Computed values

Task: estimate the transition-state theory on r2SCAN+rVV10 result for MoCl5 adsorbed on a full inhibitor layer of dichlorodimethylsilane (bound by SiMe2Cl2 + H* → SiC2H6Cl* + HCl; 2.8 per nm²), less one molecule per cell, on a-SiO2 with an OH site density of 4.1 sites/nm² (1.45 nm² slab cell, gas phase at 10 Pa) (remark: not checked against measurements; one patch of a glass that a learned potential made; the slab has a lower form; with estimated vibrations).
Answer: log10 of the equilibrium fractional coverage by the intact molecule, ignoring reactions (400 °C) -8.6